V-Fe-Al compound VFe14Al [Cmmm]
functional: DFT (r2SCAN)
largest atomic moment: 2.83 μB
magnetisation: 2.06 T
size of the spin polarisation at Fermi level: 23 %

1T-PtS2
functional: TASK
theoretical excess of the least direct gap over the band gap in TASK: 0.24 eV

Be2PbGeAs4 [I-4]
functional: DFT (r2SCAN)
density: 5.76 g/cm³
energy above competing phases: 55 meV/atom
cohesive energy: 3.38 eV/atom

Sc-Ru-Al compound ScRu3Al2 [P-3m1]
functional: DFT (r2SCAN)
formation energy: -0.66 eV/atom

strontium cadmium oxide Sr4CdO5 [I4/m]
functional: hybrid DFT (HSE06)
theoretical least direct gap: 3.87 eV

CaCu3Fe2Sb2O12 [Pn-3]
functional: r2SCAN+U
largest atomic moment: 4.02 μB
magnetisation: 0.39 T
lead of parallel spins over the best other order: -42 meV per magnetic atom

La-Mg-Pd compound LaMg4Pd [Pmma]
functional: DFT (r2SCAN)
magnetic moment: 0.00 μB/atom

LaCu3 [Cmcm]
functional: DFT (r2SCAN)
volume: 17.6 Å³/atom